Task: estimate the PET-OMAD-S (machine-learned potential) result for Sc2PbTe4 [Pnma, #62].
Answer: softest optical mode frequency at q = 0 (negative if unstable) 22.47 cm-1

Task: estimate the LAK result for W3Mn3B4 [Amm2, #38] (remark: doubtful: it includes the strain energy of another functional's geometry).
Answer: formation enthalpy -0.26 eV/atom

Q: What does PBE+D3(BJ) give for BiNbBr8 [C2/m] (+1.5% biaxial strain in the (001) plane, other dimensions held)?
A: The E_strained − E_unstrained is 1.337 meV/atom and the average in-plane normal stress (+ tensile, − compressive) is 0.501 GPa.

Q: What does DFT-PBEsol give for W2Mn3Si [P6_3/mmc, #194] (-3.6% uniaxial strain along [0001])?
A: The volume is 12.2 A^3/atom.

Task: estimate the LAK result for MgLa2TiO6 [P4/mmm, #123].
Answer: calculated Eg^dir 2.451 eV

Task: estimate the DFT-PBEsol result for Ag2CuHgAs2S6 [P1, #1].
Answer: electronic density of states near the Fermi level (within about 0.4 eV) 0.375 states/eV per atom

Q: What does AM05 give for BaZnSe2 [P3m1, #156] (at 1.5 GPa)?
A: The calculated Eg^dir is 1.155 eV.

Q: What does DFT-PBEsol give for InGa4AlN6 [P3m1, #156] (-3% uniaxial strain along [0001], other dimensions held)?
A: The calculated band-gap energy is 1.28 eV.

Task: estimate the DFT (LDA) result for RuCo2Ni2Si10 [R3m] (at 4.5 GPa).
Answer: electronic density of states near the Fermi level (within about 0.4 eV) 0.276 states/eV per atom

Q: What does SevenNet-0 (machine-learned potential) give for In2GaAlS6 [R3, #146]?
A: The single-crystal elastic constant C44 is 8.83 GPa, the ν (Hill average) is 0.412, the polycrystalline longitudinal sound velocity is 4.360 km s⁻¹, the S-wave velocity of the polycrystalline material is 1.687 km s⁻¹ and the θD from elastic constants is 208.1 K.

Task: estimate the DFT-PBEsol result for Sn2NbTiO6 [I4mm, #107] (+3% biaxial strain in the (001) plane) (remark: doubtful).
Answer: E_strained − E_unstrained 11.74 meV/atom

Task: estimate the GLLB-SC result for a sheet of Ge2SeTe (+1% uniaxial strain in its plane, at right angles to a shortest lattice vector).
Answer: orientationally averaged effective hole mass (harmonic average) 0.186 m_0